{"compound": "AgO8ScTe2 (010) surface", "space_group": "Cmmm, no. 65", "system": "7.1 Å film", "method": "HSE06", "electron affinity [eV]": 5.59}
{"compound": "2H-molybdenum disulfide", "space_group": "P6_3/mmc, no. 194", "system": "Se substitutional on S, 1 in 16", "method": "r²SCAN+D3(BJ)", "a-axis length [Å]": 3.176, "c-axis lattice parameter [Å]": 12.40, "average bond length at the dopant site (3 nearest neighbors) [Å]": 2.517, "volume change per atom [%]": 0.973}
{"compound": "ScFeC2", "space_group": "P4/nmm", "system": "(100) surface, 9.9 Å film", "method": "LDA", "magnetic moment [μ_B/atom]": 0.35}
{"compound": "As2GaIn6P5", "space_group": "Cm, no. 8", "method": "LDA", "calculated E_gap (HOMO-LUMO) [eV]": 0.000}
{"compound": "N4TaZr4 (001) surface", "space_group": "I4/m, no. 87", "system": "6.9 Å film", "method": "r2SCAN", "density of states N(E) averaged over approximately EF ± 0.2 eV [states/eV per atom]": 0.473}
{"compound": "Ti3GaC", "space_group": "Pm-3m", "system": "neutral Ga interstitial, 40-atom cell, from the pure elements", "method": "PET-OMat-S (machine-learned potential)", "ΔEf [eV]": 3.18}
{"compound": "CaNi2O8P2", "space_group": "R-3, no. 148", "system": "neutral vacant O site (1-fold site), 52-atom cell, from the pure elements", "method": "r2SCAN", "ΔEf [eV]": 4.29}
{"compound": "zinc titanium nitride", "space_group": "I-42d, no. 122", "system": "neutral antisite Zn on the N sublattice, 40-atom cell, from the pure elements", "method": "AM05", "remark": "doubtful: it includes the strain energy of another functional's geometry", "ΔEf [eV]": 5.95}
{"compound": "FeNbSe2", "space_group": "P2_1/c, no. 14", "system": "freestanding sheet, 1 layer", "method": "rVV10", "formation enthalpy [eV atom⁻¹]": -0.41}
{"compound": "V3Mo2Ru", "space_group": "P4/mmm", "method": "r²SCAN+SOC", "formation enthalpy [eV atom⁻¹]": -0.24}
{"compound": "Ag5Mg4Zr (110) surface", "space_group": "P4/mmm, no. 123", "system": "9.0 Å film", "method": "r²SCAN+SOC", "vacuum work function [eV]": 3.98}
{"compound": "AuHfNi4", "space_group": "F-43m, no. 216", "system": "Li substitutional on Ni, 1 in 16", "method": "PBEsol", "density of states N(E) averaged over approximately EF ± 0.4 eV [states/eV per atom]": 0.735}
{"compound": "Ru6Sc5Zr", "space_group": "C2/m, no. 12", "system": "Y substitutional on Sc (site 3 of 3), 1 in 10", "method": "HSE06", "density of states N(E) averaged over approximately EF ± 0.4 eV [states/eV per atom]": 0.472}
{"compound": "In2IrMg4Ni", "space_group": "P-6m2, no. 187", "method": "WC", "density of states N(E) averaged over approximately EF ± 0.4 eV [states/eV per atom]": 0.495}
{"compound": "α-nickel molybdate", "system": "Nb substitutional on Mo (site 2 of 2), 25% Nb", "method": "MS1", "total magnetic moment per cell [μ_B]": 7, "largest on-site spin moment [μ_B]": 1.655}
{"compound": "Ca5Ga3", "space_group": "Fmmm, no. 69", "system": "neutral vacant Ga site (site 2 of 3), 32-atom cell", "method": "PBEsol", "remark": "doubtful: the average over energy may be far from the value at the Fermi level itself, and can even change the other way", "density of states N(E) averaged over approximately EF ± 0.4 eV [states/eV per atom]": 0.854}